First-principles data

## In2O3 (Ia-3) with Se on 2.08% of the O sites (9.5×10²⁰ cm⁻³), periodic array of neutral dopants, at the undoped r2SCAN lattice, no spin-orbit coupling
HSE06 on r2SCAN geometries results
remark: not checked against measurements
calculated mean energy of the lowest impurity band in the gap (above the valence band edge): 0.47 eV
calculated bottom of the lowest impurity band in the gap (above the valence band edge): 0.35 eV
calculated top of the lowest impurity band in the gap (above the valence band edge): 0.62 eV
filling of the lowest impurity band in the gap: 100 %
share on Se of the lowest impurity band in the gap: 29 %
share on Se's neighbors of the lowest impurity band in the gap: 10 %

## Ge_Zn-doped MgZnO2 (Pmc21) at 6.25% site fraction, 1.3×10²¹ Ge/cm³, chemically ordered alloy, neutral supercell dopants, host r2SCAN lattice constants, m site symmetry, SOC neglected
HSE06 on r2SCAN geometries results
remark: not checked against measurements; another form is close in energy, and other methods may prefer it
calculated mean energy of the lowest impurity band in the gap (above the valence band edge): 0.23 eV
calculated bottom of the lowest impurity band in the gap (above the valence band edge): 0.15 eV
calculated top of the lowest impurity band in the gap (above the valence band edge): 0.32 eV
filling of the lowest impurity band in the gap: 100 %
share on Ge of the lowest impurity band in the gap: 6 %
share on Ge's neighbors of the lowest impurity band in the gap: 23 %